formula & space group & method & net moment [μB per atom] \\
\hline
CaTl5PbH & P4/nmm & r²SCAN & 0.00 \\
strontium stannate & R$\bar{3}$c & r²SCAN & 0.00 \\
Ra2SrBr6 & Immm & r²SCAN+rVV10 & 0.00 \\
LaFe12B6 & R-3m & r²SCAN & 1.36 \\
ZnCu$_2$Br$_2$Cl$_2$ & Fmm2 & r²SCAN+D4 & 0.00 \\
Cu$_2$SbSe$_4$ & I$\bar{4}$2m & GGA-PBEsol & 0.00 \\
antimony tribromide & Cmcm & r²SCAN+rVV10 & 0.00 \\
ZnAc$_2$O$_4$ & Cmce & r²SCAN & 0.00 \\